With PET-OMAD-S (machine-learned potential), we obtain for ordered Tl2Cd0.5Hg0.5S2 (P2/m) a bulk modulus of 20 GPa.
With MACE-MPA-0 (machine-learned potential), we obtain for Mo2NbZrN4 (P-3m1) a bulk modulus of 285 GPa.
With MACE-MPA-0 (machine-learned potential), we obtain for AcCd2BiO6 (R3) a bulk modulus of 102 GPa.
With r2SCAN+D3(BJ), we obtain for C6H18B3Cl6N3Pb3 (R3c) a bulk modulus of 12 GPa.
Calculations on Pb2La4O (I4/mmm) with MACE-MPA-0 (machine-learned potential) yield a bulk modulus of 48 GPa.
Calculations on Cu2AuFrS2 (C2/m) with r2SCAN yield a bulk modulus of 16 GPa.
With PBEsol, we obtain for Pb3SnS4 (Cmmm) a bulk modulus of 60 GPa.
With PET-OMat-S (machine-learned potential), we obtain for Sn2Ti3Zr3Ge (P-62m) a bulk modulus of 112 GPa.
Calculations on PdFe2B2 (P4/mbm) with LDA yield a bulk modulus of 273 GPa.
With PET-OMat-S (machine-learned potential), we obtain for Bi2CdBa2 (Cmc21) a bulk modulus of 24 GPa.
Calculations on TiPbP2O8 (C2/m) with MACE-MPA-0 (machine-learned potential) yield a bulk modulus of 65 GPa.
With SevenNet-l3i5 (machine-learned potential), we obtain for ordered LaP0.8Sb0.2 (R-3m) a bulk modulus of 71 GPa.
Calculations on Pt9MnTa2 (P4/mmm) with PBEsol yield a bulk modulus of 267 GPa.
Calculations on Ba2MgAg3Sn4 (P-4m2) with PET-OMat-S (machine-learned potential) yield a bulk modulus of 46 GPa.
Calculations on ReLi2Se3 (R-3c) with MACE-MPA-0 (machine-learned potential) yield a bulk modulus of 59 GPa.
With WC, we obtain for KBa2O6I (Fm-3m) a bulk modulus of 80 GPa.
With PET-OMat-S (machine-learned potential), we obtain for WNb6 (C2/m) a bulk modulus of 183 GPa.
Calculations on MoTi4 (R-3m) with r2SCAN yield a bulk modulus of 136 GPa.
Calculations on Al3AuTi4 (P4/mmm) with SevenNet-l3i5 (machine-learned potential) yield a bulk modulus of 112 GPa.
With r2SCAN, we obtain for Ag3Ir2Sc3 (P-62m) a bulk modulus of 114 GPa.
With PET-OMat-S (machine-learned potential), we obtain for Cu2CaAsSb (P3m1) a bulk modulus of 55 GPa.
With PBEsol, we obtain for AgGe2P3 (Imm2) a bulk modulus of 78 GPa.
Calculations on MnCrW (Imma) with PET-OMat-S (machine-learned potential) yield a bulk modulus of 243 GPa.
With AM05, we obtain for RhRb3H6 (Fm-3m) a bulk modulus of 25 GPa.
With PET-OMat-S (machine-learned potential), we obtain for Al2CoRh2MnTi2 (P-4m2) a bulk modulus of 180 GPa.
With MACE-MPA-0 (machine-learned potential), we obtain for YAgCuSn (F-43m) a bulk modulus of 79 GPa.
With PET-OMat-S (machine-learned potential), we obtain for Mg2CoCuO6 (R3) a bulk modulus of 151 GPa.
Calculations on HgAt2 (I-42d) with PET-MAD-S 1.6 (machine-learned potential) yield a bulk modulus of 11 GPa.
With r2SCAN, we obtain for Pb3P4 (P-43m) a bulk modulus of 35 GPa.
With SevenNet-l3i5+D3(BJ) (machine-learned potential), we obtain for KGdSeS (P2/m) a bulk modulus of 42 GPa.
Calculations on CaKClBr2 (Cmcm) with PET-MAD-S 1.6 (machine-learned potential) yield a bulk modulus of 22 GPa.
Calculations on LiI (P63/mmc) with PET-OMAD-S+D3(BJ) (machine-learned potential) yield a bulk modulus of 25 GPa. When LiI (rock salt, Fm-3m) is measured, the bulk modulus is 19.16 GPa (single crystal, 295 K, adiabatic, ultrasonic pulse).